| compound | symmetry | method | result |
|---|---|---|---|
| B2 O11 Sn4 | P-1 | DFT-r2SCAN | bulk modulus 170 GPa |
| B3ON2F | P1 | r²SCAN+rVV10 | magnetic moment per atom 0.00 μB per atom |
| As2 Mg2 Sr3 Te2 | R-3m | r²SCAN+rVV10 | volume per atom 30.0 Å³ per atom |
| Hf1 N6 Y5 | C2/m | DFT-r2SCAN | formation energy per atom -1.98 eV atom⁻¹ |